DFT results

| Crystal | Space group | Method | Remark | Heat of formation [eV atom⁻¹] |
|---|---|---|---|---|
| Pt<sub>2</sub>B (platinum boride) | P6<sub>3</sub>/mmc | DFT-HSE06 | doubtful: it includes the strain energy of another functional's geometry | -0.27 |
| ScAlGa intermetallic | Cmcm | PET-OMat-S (machine-learned potential) | - | -0.49 |
| ScInW<sub>2</sub>O<sub>8</sub> (scandium indium tungsten oxide) | P-3m1 | DFT (LDA) | doubtful: it includes the strain energy of another functional's geometry | -2.48 |
| BaPdP<sub>2</sub> (barium palladium phosphide) | Cmcm | DFT-PBEsol | - | -0.87 |